Calculated properties

ωB97M-V//ωB97X-D3(BJ) predicts that the gas-phase abstraction Ru(EtCp)(dmpd) + H → Ru(CH3C(CH2)CHC(CH2)CH2)(EtCp) + H2 (dmpd: 2,4-dimethylpentadienyl) (remark: this method missed its lab check on transition metals' reaction enthalpies) has a ΔH_rxn at 298 K of -34.7 kJ mol⁻¹, a Gibbs free energy change for the reaction at 100 °C and 1 bar of -44.0 kJ mol⁻¹, a Gibbs free energy change for the reaction at 200 °C and 1 bar of -46.1 kJ mol⁻¹, a Gibbs free energy change for the reaction at 300 °C and 1 bar of -48.2 kJ mol⁻¹ and a Gibbs free energy change for the reaction at 400 °C and 1 bar of -50.2 kJ mol⁻¹.
PBE0-D3(BJ) gives the gas-phase reaction Te(NiPr2)2 → Te(NHiPr)(NiPr2) + propene (remark: not checked against measurements) an enthalpy of reaction at 298 K of 70.6 kJ mol⁻¹ and a reaction entropy at 298 K and 1 bar of 196 J/(mol K).
r²SCAN-D4//PBE0-D3(BJ) predicts that the gas-phase reaction Al(CH3CH2CH2CH2)(CH3)2 → Al(CH3CH2CH2CH2)(CH3) + CH3 (remark: not checked against measurements) has an enthalpy of reaction at 298 K of 320.4 kJ mol⁻¹.
PW6B95-D3(BJ)//ωB97X-D3(BJ) predicts that the gas-phase ligand-exchange reaction Ir(CH2CHCH2)(CO)3 + AlH3 → IrH(CO)3 + AlH2(CH2CHCH2) (remark: not checked against measurements) has a ΔH_rxn at 298 K of -21.7 kJ mol⁻¹.
r²SCAN+rVV10//PBE0-D3(BJ) gives the gas-phase reaction iPr-dad → CH3CH(CH3)NCHCHN + CH3CHCH3 (iPr-dad: 1,4-diisopropyl-1,4-diazabutadiene) (remark: not checked against measurements) an enthalpy of reaction at 298 K of 288.9 kJ mol⁻¹.
PBE0-D3(BJ) predicts that the gas-phase reaction Y(NEt2)3 + NH3 → Y(NH2)(NEt2)2 + HNEt2 (remark: not checked against measurements) has an enthalpy of reaction at 298 K of 11.3 kJ mol⁻¹ and a reaction entropy at 298 K and 1 bar of 70 J/(mol K).
ωB97M-V//ωB97X-D3(BJ) gives the gas-phase protolysis Mo(CH2CHCH2)Cp(CO)2 + HI → MoCpI(CO)2 + CH3CHCH2 (remark: this method missed its lab check on transition metals' reaction enthalpies) a ΔH_rxn at 298 K of -5.2 kJ mol⁻¹, a Gibbs free energy change for the reaction at 100 °C and 1 bar of -25.1 kJ mol⁻¹, a Gibbs free energy change for the reaction at 200 °C and 1 bar of -29.9 kJ mol⁻¹, a Gibbs free energy change for the reaction at 300 °C and 1 bar of -34.4 kJ mol⁻¹ and a Gibbs free energy change for the reaction at 400 °C and 1 bar of -38.7 kJ mol⁻¹.
r²SCAN-D4//ωB97X-D3(BJ) gives the gas-phase ligand-exchange reaction TaF5 + AlH3 → TaHF4 + AlH2F (remark: not checked against measurements) a ΔH_rxn at 298 K of -9.7 kJ mol⁻¹.
r²SCAN-D4//ωB97X-D3(BJ) predicts that the protonolysis reaction SiH2Cl2(g) + (CH3)2NNH2(g) → SiH2ClNHN(CH3)2(g) + HCl(g) has a ΔH_rxn at 298 K of 24.3 kJ mol⁻¹.
r²SCAN-D4//ωB97X-D3(BJ) predicts that the addition channel of the gas-phase MoOF4 + SiH2Cl2 reaction leading to Mo(SiH2ClO)ClF4 (remark: not checked against measurements) has a ΔH_rxn at 298 K of 7.3 kJ mol⁻¹.
PBE0-D3(BJ) predicts that the gas-phase reaction GeH3(OtBu) → GeH2 + tBuOH (remark: not checked against measurements) has an enthalpy of reaction at 298 K of 168.3 kJ mol⁻¹ and a reaction entropy at 298 K and 1 bar of 157 J/(mol K).
ωB97M-V//PBE0-D3(BJ) gives the gas-phase reaction TiH4 + H2O → TiH3(OH) + H2 (remark: not checked against measurements) an enthalpy of reaction at 298 K of -193.3 kJ mol⁻¹, a Δ_rG (298 K, 1 bar) of -194 kJ mol⁻¹, a Δ_rG (500 K, 1 bar) of -194 kJ mol⁻¹ and a Δ_rG (700 K, 1 bar) of -194 kJ mol⁻¹.
CCSD(T)//PBE0-D3(BJ) predicts that the gas-phase reaction SiH3(NH2) → SiH2 + NH3 (remark: not checked against measurements) has an enthalpy of reaction at 298 K of 266.9 kJ mol⁻¹.
ωB97M-V//PBE0-D3(BJ) gives the gas-phase reaction Ge(OiPr)2 → GeH(OiPr) + Me2CO (remark: not checked against measurements) an enthalpy of reaction at 298 K of 155.0 kJ mol⁻¹, a Δ_rG (298 K, 1 bar) of 101 kJ mol⁻¹, a Δ_rG (500 K, 1 bar) of 63 kJ mol⁻¹ and a Δ_rG (700 K, 1 bar) of 24 kJ mol⁻¹.
ωB97M(2)//PBE0-D3(BJ) predicts that the gas-phase reaction GaH2(OSiMe3) → GaH + SiMe3(OH) (remark: not checked against measurements) has an enthalpy of reaction at 298 K of 145.2 kJ mol⁻¹.
r²SCAN-D4//ωB97X-D3(BJ) (ωB97X-V for some structures) predicts that the gas-phase oxidative addition MoCp(CO)(NO) + HCl → MoHCpCl(CO)(NO) (remark: the same calculation in ωB97M-V missed its lab check on transition metals' reaction enthalpies) has a ΔH_rxn at 298 K of -170.5 kJ mol⁻¹.
ωB97M(2)//PBE0-D3(BJ) predicts that the gas-phase reaction ZnCp2 + H2O → ZnCp(OH) + CpH (remark: not checked against measurements) has an enthalpy of reaction at 298 K of 13.5 kJ mol⁻¹.
r²SCAN-D4//PBE0-D3(BJ) gives the gas-phase reaction CoHI → Co + HI (remark: not checked against measurements; spin-orbit coupling is treated only roughly) an enthalpy of reaction at 298 K of 231.7 kJ mol⁻¹.
rev-vdW-DF2//PBE0-D3(BJ) gives the gas-phase reaction CH3NH2 → CH3 + NH2 an enthalpy of reaction at 298 K of 356.5 kJ mol⁻¹.
CCSD(T)//PBE0-D3(BJ) predicts that the gas-phase reaction HfCpCl3 → HfCpCl2 + Cl (remark: not checked against measurements) has an enthalpy of reaction at 298 K of 486.0 kJ mol⁻¹.
r²SCAN-D4//ωB97X-D3(BJ) predicts that the gas-phase reaction Si(OCH3)3(CH2CH2CH3) + SiH(OSiH3)3 → Si(OCH3)2(CH2CH2CH3)(Si(OSiH3)3) + CH3OH (second reactant: a molecular model of a hydride; surface modeled: silica) (remark: not checked against measurements) has a ΔH_rxn at 298 K of 131.8 kJ mol⁻¹.
r²SCAN-D4//PBE0-D3(BJ) predicts that the gas-phase reaction InMe2(OiPr) + NH3 → InMe2(NH2) + iPrOH (remark: not checked against measurements) has an enthalpy of reaction at 298 K of 31.2 kJ mol⁻¹.
RPBE//PBE0-D3(BJ) predicts that the gas-phase reaction CH3C(CH2)NC(CH3)NC(CH3)CH3 → CH3C(CH2)NCNC(CH3)CH3 + CH3 (remark: not checked against measurements) has an enthalpy of reaction at 298 K of 267.9 kJ mol⁻¹.
ωB97M(2)//PBE0-D3(BJ) gives the gas-phase reaction Si(CH3)3(OH) → Si(CH3)2(OH) + CH3 (remark: not checked against measurements) an enthalpy of reaction at 298 K of 396.6 kJ mol⁻¹.
ωB97M(2)//PBE0-D3(BJ) gives the gas-phase reaction Zn(C2H5)(dmap) → Zn(dmap) + C2H5 (dmap: 1-dimethylamino-2-propoxide) (remark: not checked against measurements) an enthalpy of reaction at 298 K of 291.5 kJ mol⁻¹.
ωB97M(2)//PBE0-D3(BJ) gives the gas-phase reaction BH2(NEtMe) → BH2(NHMe) + C2H4 (remark: not checked against measurements) an enthalpy of reaction at 298 K of 84.1 kJ mol⁻¹.
CCSD(T)//ωB97X-D3(BJ) predicts that the bimolecular oxidative-addition reaction between Pt(CH3)2(CO)2(g) and HCl(g) producing PtH(CH3)2Cl(CO)2(g) (remark: the same calculation in ωB97M-V missed its lab check on transition metals' reaction enthalpies; the path may end in a higher isomer of the product) has a ΔH_rxn at 298 K of 13.5 kJ mol⁻¹.
optB88-vdW//PBE0-D3(BJ) predicts that the gas-phase reaction BH2OH → BHO + H2 (remark: not checked against measurements) has an enthalpy of reaction at 298 K of 27.8 kJ mol⁻¹.
rev-vdW-DF2//PBE0-D3(BJ) gives the gas-phase reaction Ru(cod)(CO)3 → Ru(cod)(CO)2 + CO (cod: 1,5-cyclooctadiene) (remark: the same calculation in ωB97M-V missed its lab check) an enthalpy of reaction at 298 K of 143.8 kJ mol⁻¹.
r²SCAN-D4//ωB97X-D3(BJ) predicts that the gas-phase oxidative addition Rh(MeCp) + HCl → RhH(MeCp)Cl (remark: the same calculation in ωB97M-V missed its lab check on transition metals' reaction enthalpies) has a ΔH_rxn at 298 K of -243.5 kJ mol⁻¹.
r²SCAN-D4//ωB97X-D3(BJ) gives the gas-phase oxidative addition Ir(C2H4)Cp + HCl → IrH(C2H4)CpCl (remark: the same calculation in ωB97M-V missed its lab check on transition metals' reaction enthalpies) a ΔH_rxn at 298 K of -196.0 kJ mol⁻¹.
r²SCAN-D4//PBE0-D3(BJ) predicts that the gas-phase reaction MoO2Br → MoOBr + O (remark: not checked against measurements) has an enthalpy of reaction at 298 K of 630.2 kJ mol⁻¹.